1. Mo₂C (101̄0) (P3̄1m, trigonal), 18.0 Å film: optPBE-vdW work function 4.6 eV; vs observed: Mo2C (phase not stated): work function = 4.74 eV
2. Ag₂Au₂La (101) (I4/mmm, tetragonal), 11.5 Å film: DFT (r2SCAN) work function 4.1 eV
3. InTi₃, slab model of the (001) surface, about 10 Å thick ({10-10} on the underlying hexagonal axes), with Tl for the outermost In: hybrid DFT (HSE06) work function 4.1 eV
4. Ca3Pd2Sn3 (C2/m), (010) surface, 9.2 Å film: HSE12s (remark: doubtful: the cells may differ in a second way, such as a distortion that only some of them made, so their differences needn't come from the stated change) work function 3.1 eV
5. GaV₅Ge₂ (101) (I4/mcm, tetragonal), 8.5 Å film: DFT (r2SCAN) work function 4.4 eV
6. InAu (101̄0) (P6₃/mmc, hexagonal), 7.4 Å film: DFT (LDA) work function 4.0 eV
7. Mg3Ag2Ga4Al2 (P-3m1), (10-10) surface, 7.6 Å film: DFT (r2SCAN) work function 4.3 eV
8. Ni₂RhRu (100) (I4̄m2, tetragonal), 3.6 Å film: hybrid DFT (HSE06) work function 5.0 eV
9. ScPdIn2 (Cmcm), (001) surface, 3.6 Å film: hybrid DFT (HSE06) work function 3.7 eV
10. AuIrTi, slab model of the (100) surface, about 13 Å thick (on the ordered crystal's own axes), with Cu for the outermost Au: hybrid DFT (HSE06) work function 4.5 eV
11. Cu₂YLa (110) (Fm3̄m, cubic), 12.4 Å film: DFT (PBEsol) work function 3.0 eV
12. Ga₂Zn₂Cu₇ (010) (Imm2, orthorhombic), 10.8 Å film: MS-B86bl work function 4.2 eV
13. CrW₂TiN₂ (110) (P4mm, tetragonal), 4.2 Å film: GAM work function 3.9 eV
14. Y₅Te (110) (P4/mmm, tetragonal), 10.7 Å film: r2SCAN+D3(BJ) work function 3.0 eV
15. Ni2CuSb (Fm-3m), (110) surface, 4.2 Å film: DFT (PBEsol) work function 4.6 eV
16. TiAu2Cu (P4/mmm), (110) surface, 4.2 Å film: hybrid DFT (HSE06) (remark: doubtful) work function 4.3 eV
17. Pd₅Pt₂Fe₂ (010) (C2/m, monoclinic), 3.8 Å film: HISS (remark: doubtful: the cells may be in different spin or electronic states, so their differences needn't come from the stated change) work function 4.7 eV
18. SrCuGe (I41md), (110) surface, 12.1 Å film: r2SCAN+D3(BJ)-ATM work function 3.4 eV
19. NiPdTe (010) (Pnma, orthorhombic), 7.5 Å film: TM work function 4.7 eV
20. IrFe₂ (001) (Cmcm, orthorhombic), 4.0 Å film: hybrid DFT (HSE06) (remark: not the ground state; doubtful) work function 4.8 eV
21. GaZnCuIr, slab model of the (100) surface, about 10 Å thick, with Li for the outermost Cu: DFT (r2SCAN) work function 4.2 eV
22. MgHfZrZn (P4mm), (110) surface, 10.9 Å film: DFT (r2SCAN) work function 3.8 eV
23. AlW₂V₃ (101) (P4/mmm, tetragonal), 11.7 Å film: OFR2 work function 3.7 eV
24. D019 Ti3Sn (P63/mmc), (10-10) surface, 10.1 Å film: rev-vdW-DF2 work function 4.5 eV
25. Rh₅NbMg₄ (110) (P4/mmm, tetragonal), 8.8 Å film: DFT (PBEsol) work function 4.4 eV
26. MnSc₂Ge₂ (100) (P4/mbm, tetragonal), 9.8 Å film: HISS (remark: not the ground state) work function 3.3 eV
27. Ir₄Mg (110) (I4/m, tetragonal), 12.9 Å film: DFT (LDA) work function 5.1 eV
28. AlMo₃V₃ (001) (P1̄, triclinic), 11.4 Å film: hybrid DFT (HSE06) work function 4.4 eV
29. Ca₂GeP₂ (100) (Cmc2₁, orthorhombic), 5.7 Å film: PBEsol+D3(BJ) work function 3.4 eV
30. SnMgYb (101̄0) (P6̄2m, hexagonal), 6.5 Å film: DFT (PBEsol) work function 3.4 eV
31. Sn₂PdMg₂ (001) (I4₁/amd, tetragonal), 14.7 Å film: hybrid DFT (HSE06) work function 4.0 eV
32. ordered NiTe₀.₅Se₁.₅, neutral V_Ni (next to 4 Se and 2 Te) in a sheet, 36-atom cell: hybrid DFT (HSE06) work function 4.9 eV